monoclinic scandium chromium chloride (ScCrCl6) (C2) was studied in r²SCAN+U+rVV10, where its m(Cr) equals 2.74 Bohr magnetons.
Sr3Pd2Pt7 (R-3m) was studied in DFT-r2SCAN, where its imaginary part of the interband dielectric function at 0.5 eV equals 63, its imaginary part of the interband dielectric function at 0.75 eV equals 47, its imaginary part of the interband dielectric function at 1 eV equals 45, its imaginary part of the interband dielectric function at 1.25 eV equals 31, its imaginary part of the interband dielectric function at 1.5 eV equals 32 and its imaginary part of the interband dielectric function at 2 eV equals 22.
Zr3Co2Au3 (P-62m) was studied in DFT-r2SCAN, where its highest spin moment in any atom-centred sphere equals 0.89 Bohr magnetons, its average spin splitting within 1 eV below the valence band maximum equals 0.013 eV, its average spin splitting within 1 eV above the conduction band minimum equals 0.009 eV, its maximum spin polarisation of the current equals 0.0 % and its stabilization energy of the best altermagnetic state over the best competing magnetic state equals 4.6 meV per magnetic atom.
monoclinic calcium protactinium plutonium nitride (Ca3PaPu2N6) (C2/m) was studied in DFT-r2SCAN, where its magnetisation μ0M equals 0.57 T and its spin polarization of the density of states at the Fermi level equals 100 %.
orthorhombic Na2TiSiS5 (Cmc2_1) was studied in r²SCAN + SOC, where its valence-band spin splitting equals 0.00 meV and its conduction-band spin splitting equals 0.00 meV.
orthorhombic barium palladium phosphide (BaPd5P2) (Immm) was studied in DFT-r2SCAN, where its Vzz(Ba) equals -3.90 ×10²¹ V/m², its barium electric field gradient (EFG) asymmetry parameter equals 0.50, its unsigned quadrupole coupling constant (QCC) of Ba equals 22.3 MHz, its highest nuclear quadrupole resonance frequency of barium equals 11.6 MHz, its Vzz(P) equals -5.27 ×10²¹ V/m² and its phosphorus electric field gradient (EFG) asymmetry parameter equals 0.73.
Within r²SCAN+rVV10, orthorhombic strontium calcium manganese telluride (SrCaMnTe3) (Cmcm) is found to have a Vzz(Sr) of -2.92 ×10²¹ V/m², a strontium electric field gradient (EFG) asymmetry parameter of 0.11, an unsigned quadrupole coupling constant (QCC) of Sr of 21.5 MHz, a highest nuclear quadrupole resonance frequency of strontium of 3.59 MHz, a Vzz(Ca) of 0.54 ×10²¹ V/m² and a calcium electric field gradient (EFG) asymmetry parameter of 0.07.
hexagonal Hf3Ru3Ge2Si (P-62m) was studied in DFT-r2SCAN, where its ε1 at 633 nm equals 14 and its ε″(633 nm) equals 22.
Within DFT-r2SCAN, rhombohedral americium oxide (Am7O12) (R-3) is found to have an average volume of americium atoms by Bader partitioning of 17.1 Å³ and an average volume of oxygen atoms by Bader partitioning of 13.7 Å³.
Within DFT-r2SCAN, AgCuIn2Sn2S8 (Imm2) is found to have a conduction-band density-of-states effective mass of 0.19 m_0, an effective conduction band density of states (300 K) of 2.2e+18 cm⁻³, an energy distance from the lowest conduction band to the next of 0.10 eV, a hole mass of 1.4 m_0, a valence-band density-of-states effective mass of 6.6 m_0 and an effective density of states in the valence band at 300 K of 4.2e+20 cm⁻³.
Within r²SCAN+rVV10, triclinic C15H10F2O (P-1) is found to have a hole effective mass along b of 1.5 m_0 and a m* of holes at 6° from the normal to (100) of 30 m_0.
orthorhombic nickel aluminum boride (Ni12AlB5) (Immm) was studied in DFT-r2SCAN, where its imaginary part of the interband dielectric function at 0.5 eV equals 116, its imaginary part of the interband dielectric function at 0.75 eV equals 82, its imaginary part of the interband dielectric function at 1 eV equals 48, its imaginary part of the interband dielectric function at 1.25 eV equals 33, its imaginary part of the interband dielectric function at 1.5 eV equals 27 and its imaginary part of the interband dielectric function at 2 eV equals 21.